compound & space group & system & method & energy relative to the R3 ordering [meV atom⁻¹] \\
\hline
rhombohedral Cd₂SiGeO₆ & R-3 & R-3 ordered phase, 100% dissimilar pairs & r2SCAN & 0.690 \\